We ran PBEsol on HSE06 geometries on a substitutional As impurity at the Zr site in monoclinic zirconia (P21/c) (charge -2, spin 1/2, about C1 symmetry, nucleus: Zr with 7 O at 2.06 to 2.28 Å, 3.16 Å from the atom with the most spin) (remark: this charge is never the stable one) and found that its ⁹¹Zr quadrupole coupling constant CQ is -22.1 MHz and its net spin within the atom's Voronoi cell is 0.024 electrons. When a defect pair of a substitutional Al impurity at the Hf site and an O vacancy in HZO (HfZrO4) (Pc) (polar orthorhombic phase, Hf and Zr in alternate (001) planes, charge +2, spin 1/2, on the O site with 2 Hf and 2 Zr at a mean 2.19 Å, about C1 symmetry, nucleus: Zr with 7 O at 2.01 to 2.36 Å, 2.36 Å from the atom with the most spin) is calculated with DD-PBE0 on HSE06 geometries, the ⁹¹Zr quadrupole coupling constant CQ is -46.4 MHz and the net spin within the atom's Voronoi cell is -0.006 electrons.